Calculated properties

Crystal & Symmetry & Case & Method & Highest phonon energy ħω_max [meV] \\
\hline
SrRh4As2 & P42/mnm & - & r2SCAN & 30 \\
beta-tungsten diphosphide & - & - & r2SCAN & 68 \\
D019 ZrNi3 & P63/mmc & - & r2SCAN & 33 \\
monoclinic ordered TiGe$_{0.25}$Si$_{0.75}$ & No. 11 & - & r2SCAN & 58 \\
LaMg2 & P63/mmc & - & r2SCAN & 35 \\
cubic Hf$_6$Al$_2$N & No. 225 & - & r2SCAN & 62 \\
orthorhombic V$_5$B$_6$ & No. 65 & - & r2SCAN & 120 \\
L12 Cu$_3$Al & - & - & r2SCAN & 39 \\
tetragonal Sr$_2$Ca$_2$Mg & No. 139 & - & r2SCAN & 21 \\
Sc2PdCuGa4 & Amm2 & - & r2SCAN & 33 \\
ZrRe2 & P63/mmc & - & PBEsol+SOC & 32 \\
tetragonal TaB$_2$ (tantalum diboride) & No. 141 & - & PBEsol+SOC & 98 \\
tetragonal TaRu$_3$ & No. 139 & - & r2SCAN & 29 \\
tetragonal Y$_2$Pt$_2$In & No. 127 & - & r2SCAN & 24 \\
orthorhombic Ti$_3$Se & No. 63 & - & r2SCAN & 38 \\
orthorhombic SrMgPd & No. 62 & - & r2SCAN & 29 \\
orthorhombic YAlGe & No. 63 & - & r2SCAN & 38 \\
wurtzite cadmium selenide & No. 186 & electron carriers & PBEsol on HSE06 bands+SOC & 25 \\
tetragonal SrNiSn$_3$ & No. 107 & - & r2SCAN & 28 \\
pyrite-type palladium diantimonide & - & - & r2SCAN & 24 \\
CrB-type YGe & - & - & r2SCAN & 27 \\
tetragonal YCu$_4$Al$_8$ & No. 139 & - & r2SCAN & 48 \\
hexagonal Ti$_6$Si$_2$B & No. 189 & - & r2SCAN & 79 \\
hexagonal SmMgPd & No. 189 & - & r2SCAN & 34 \\
MgRhB & P6222 & - & r2SCAN & 88 \\
hexagonal MoRu$_7$ & No. 187 & - & r2SCAN & 33 \\
Ga2Ti5N3 & R-3m & - & r2SCAN & 76 \\
LaPdIn2 & Cmcm & - & r2SCAN & 20 \\
CrB-type strontium monogermanide & No. 63 & - & r2SCAN & 25 \\
Y5SbP4 & R-3m & - & PBEsol+SOC & 39 \\
rhombohedral ordered Hf$_{0.5}$Ti$_{0.5}$N & No. 166 & - & r2SCAN & 70 \\
orthorhombic SrNbO$_3$ & - & - & r2SCAN & 91 \\